LAK gives Cu5NiSn2 (space group No. 6) (+1.6% uniaxial strain parallel to [001]) a density of states within about 0.2 eV of the Fermi energy of 0.335 states/eV per atom.

r2SCAN predicts that Ni2Cu3 (space group No. 12) (-3% uniaxial strain parallel to [100]) (remark: doubtful: the average over energy may be far from the value at the Fermi level itself, and can even change the other way) has a density of states within about 0.2 eV of the Fermi energy of 0.725 states/eV per atom.

PBEsol gives Ni3Ag3Sn2 (space group R3m) (at 20 GPa) a density of states within about 0.2 eV of the Fermi energy of 0.429 states/eV per atom.

PBEsol predicts that Hf4Mo2BN (space group P-3m1) has a density of states within about 0.2 eV of the Fermi energy of 0.933 states/eV per atom.

LDA gives Lu (space group No. 225) a density of states within about 0.2 eV of the Fermi energy of 1.344 states/eV per atom and an avg. Fermi velocity vF of 3.737 10⁵ m/s.

rSCAN predicts that WCrSb2 (space group No. 187) (remark: not the ground state; doubtful: it relaxed to a cell whose proportions differ from the given one's by over 8%) has a density of states within about 0.2 eV of the Fermi energy of 0.292 states/eV per atom, an avg. Fermi velocity vF of 2.732 10⁵ m/s, a spin polarisation near the Fermi level of 42.56 % and a largest local magnetic moment (spin contribution) of 3.829 Bohr magnetons.

PBEsol predicts that hexagonal WC (space group P-6m2) (+3% biaxial strain in the (0001) plane) has a density of states within about 0.2 eV of the Fermi energy of 0.174 states/eV per atom, an avg. Fermi velocity vF of 4.939 10⁵ m/s, an E_strain of 49.44 meV atom⁻¹ and a direction-averaged in-plane stress σip (positive for tension) of 23.80 GPa.

PBE predicts that IrPt2PdSi4 (space group Pm) (+3% uniaxial strain along [001]) has a density of states within about 0.2 eV of the Fermi energy of 0.259 states/eV per atom, an E_strain of 7.896 meV atom⁻¹ and a tension-positive uniaxial stress of 5.453 GPa.

PBE gives Pt2PdNiSi4 (space group No. 6) (+2% axial strain along [001] at fixed cross-section) a density of states within about 0.2 eV of the Fermi energy of 0.329 states/eV per atom, an E_strain of 4.218 meV atom⁻¹ and a tension-positive uniaxial stress of 4.459 GPa.

PBEsol gives ordered Ga0.5Al0.5 (space group No. 166) a density of states within about 0.2 eV of the Fermi energy of 0.402 states/eV per atom, an avg. Fermi velocity vF of 14.31 10⁵ m/s and a relative total energy (Cm phase taken as zero) of -2.39 meV atom⁻¹.

PBEsol predicts that Hf2ZrC3 (space group I4/mmm) (on the lattice of Hf2TaC3) has a density of states within about 0.2 eV of the Fermi energy of 0.134 states/eV per atom.

LDA predicts that an atomically thin sheet of HfSnSe4 has a density of states within about 0.2 eV of the Fermi energy of 0.196 states/eV per atom.

rVV10 predicts that Ge2InSbTe5 (space group P3m1) (-1.6% uniaxial strain along [1-100]) has a density of states within about 0.2 eV of the Fermi energy of 0.342 states/eV per atom, an E_strain of 1.159 meV atom⁻¹ and a tension-positive uniaxial stress of -0.684 GPa.

PBE gives TaGeSi (space group No. 8) a density of states within about 0.2 eV of the Fermi energy of 0.275 states/eV per atom.

PBE+D3(BJ) gives InAlTe3 (space group No. 194) (external pressure of 4 GPa) (remark: doubtful) a density of states within about 0.2 eV of the Fermi energy of 0.132 states/eV per atom.

PBEsol+D3 gives Sn2CGe (space group No. 25) (remark: doubtful) a density of states within about 0.2 eV of the Fermi energy of 0.282 states/eV per atom and an avg. Fermi velocity vF of 7.764 10⁵ m/s.